{"compound": "P-doped amorphous SiO2 (PSG) with eight Si atoms for every P atom (simulation cell Si32P4O74)", "system": "reaction P-O + HBr → P-Br + H-O of one molecule with one P-O bond, at one 1.55 Å bond picked as typical, with the attacked P bonded to 4 O, and the leaving O to 1 P and 1 Si at an angle of 152° to the bond, at the transition state", "method": "r2SCAN+rVV10", "remark": "the glass is a bond-switching model", "distance from the attacked P to the leaving O [Å]": 2.15, "distance from the attacked P to the molecule's Br [Å]": 2.41, "distance from the molecule's Br to the transferred H [Å]": 2.66, "distance from the leaving O to the transferred H [Å]": 1.04}